compound; symmetry; system; method; median free path (heat carriers) [nm]; median speed (heat carriers) [km/s]; median lifetime (heat carriers) [ps]
anorpiment (As2S3); P-1; at 300 K; r2SCAN+rVV10; 15; 1.7; 8.2
IrFeBr6; P-31c; T/K = 300; r2SCAN+U+rVV10; 29; 1.6; 15
VHf2Ba3O9; C2/m; T/K = 300; r2SCAN+U; 20; 2.6; 7.8
CsBeCl3; C2/m; at 300 K; r2SCAN+rVV10; 11; 1.5; 6.9
ZrSe2; P6_3mc; T/K = 600; r2SCAN+rVV10; 22; 2.6; 6.0
TiMnSm2O6; P2_1/c; T/K = 300; r2SCAN+U; 46; 3.0; 13
SnCaO3; Pnma; T/K = 300; r²SCAN; 36; 3.6; 8.8
InSrAs; Pnma; T/K = 300; r2SCAN+rVV10; 17; 2.0; 7.5